Computed values

Ti-Mo compound TiMo3 (R-3m) / EAM (force field) / Hill-averaged shear modulus G_H 101.4 GPa / Young's modulus (Voigt–Reuss–Hill average) 262.5 GPa / elastic stiffness c11 349.5 GPa / elastic stiffness c12 145.7 GPa / elastic stiffness c13 142.6 GPa / elastic stiffness c33 356.6 GPa
HfZr3O8 (C222), +2.25% biaxial strain in the (001) plane / r2SCAN / m_e* 0.70 m_0